Calculated properties

When GaLiS₂ [P4̄m2] is calculated with r²SCAN, the conduction-band effective mass is 0.26 m_e.

When CdNa₂Se₂ [P3m1] is calculated with GGA-PBEsol, the conduction-band effective mass is 0.09 m_e.

We ran r²SCAN on BeCN₂ [I4̄m2] and found that its conduction-band effective mass is 0.74 m_e.

When NaGaSnO4 [I-4] is calculated with GGA-PBEsol, the conduction-band effective mass is 0.39 m_e.

When CsBrF₂ [R3̄m] is calculated with vdW-DF-cx, the conduction-band effective mass is 1.42 m_e.

When Rb2BiSbO4 [C2] is calculated with BLYP, the conduction-band effective mass is 0.98 m_e.

When RbB₃S₅ [P1] is calculated with AM05, the conduction-band effective mass is 1.15 m_e.

When Al₂CuAgTe₄ [I4̄2m] is calculated with r²SCAN, the conduction-band effective mass is 0.14 m_e.

We ran WC on ScAcAgKSe₄ [P2/m] and found that its conduction-band effective mass is 0.54 m_e.

When ScCaAgF₆ [P3] is calculated with r²SCAN, the conduction-band effective mass is 0.71 m_e.

We ran r²SCAN on MgCd4Se3Te2 [R3m] and found that its conduction-band effective mass is 0.12 m_e.

When CdThNAs [R3̄m] is calculated with r²SCAN, the conduction-band effective mass is 0.34 m_e.

We ran HSE on Be₄HgSTe₄ [R3m] (remark: doubtful) and found that its conduction-band effective mass is 0.55 m_e.

When NbAlO₄ [F4̄3m] is calculated with mBEEF (remark: doubtful), the conduction-band effective mass is 0.70 m_e.

When Ga₃Ca₃Ge₂SbO₁₄ [P321] is calculated with r²SCAN, the conduction-band effective mass is 0.40 m_e.

When LaNiSb [F-43m] is calculated with WC, the conduction-band effective mass is 0.55 m_e.

When SnGe₂SiTe₈ [P4̄] is calculated with r²SCAN (remark: doubtful: it relaxed to a cell whose proportions differ from the given one's by over 8%), the conduction-band effective mass is 0.55 m_e.

We ran r²SCAN+D3(BJ) on AlPSSe3 [P1] and found that its conduction-band effective mass is 0.64 m_e.

We ran r²SCAN on GaPOSe₃ [P1] (remark: doubtful) and found that its conduction-band effective mass is 0.93 m_e.

We ran r²SCAN on ScInAlN3 [P-3m1] and found that its conduction-band effective mass is 0.47 m_e.

We ran MS1 on Na2GeBr4 [Cmmm] and found that its conduction-band effective mass is 0.63 m_e.

When SnGeSSe [R3m] is calculated with r²SCAN, the conduction-band effective mass is 0.28 m_e.

We ran HSE on Al₄InP₃Sb₂ [R3m] (remark: doubtful) and found that its conduction-band effective mass is 0.36 m_e.

We ran r²SCAN on SnTiHf₂C₄ [P3m1] and found that its conduction-band effective mass is 0.57 m_e.

When InSc₄N₅ [I4/m] is calculated with r²SCAN, the conduction-band effective mass is 0.53 m_e.

When K₄TeSe [P4/mmm] is calculated with r²SCAN, the conduction-band effective mass is 0.33 m_e.

We ran HSE on Zr₃GeO₈ [P4̄3m] and found that its conduction-band effective mass is 2.14 m_e.

We ran rSCAN on TlNaTeBr4Cl2 [C2] (remark: doubtful) and found that its conduction-band effective mass is 1.05 m_e.

We ran SCAN+rVV10 on CsGeAs [P3m1] (remark: doubtful: the gap is so narrow that the bands may be inverted) and found that its conduction-band effective mass is 0.16 m_e.

We ran GGA-PBEsol on Zn₅Be₃S₈ [P3m1] and found that its conduction-band effective mass is 0.25 m_e.

When Si₂SSe₃ [Cm] is calculated with DFT-LDA, the conduction-band effective mass is 0.60 m_e.

We ran AM05 on Rb2KIrBr6 [Fm-3m] and found that its conduction-band effective mass is 0.60 m_e.